DFT results

Task: estimate the DSH result for a neutral Te vacancy (site 2 of 5) in Zn6STe5 [Pm] (24-atom cell).
Answer: theoretical largest spacing between adjacent energy levels near the Fermi level 1.811 eV and theoretical HOMO-LUMO energy gap ΔEHL 1.811 eV

Task: estimate the GGA-PBEsol result for a (111) film of Mn8N (about 8 Å thick) (remark: doubtful).
Answer: work function φ 5.19 eV

Task: estimate the r²SCAN result for ZrRu2Si2 [I4/mmm, #139].
Answer: bulk modulus 202 GPa

Task: estimate the HSE result for the (010) facet of Ag2CuAl4 [Imm2, #44] (t_film = 7.7 Å) (remark: doubtful: the cells may differ in a second way, such as a distortion that only some of them made, so their differences needn't come from the stated change).
Answer: DOS near EF (about ±0.2 eV) 0.308 states/eV per atom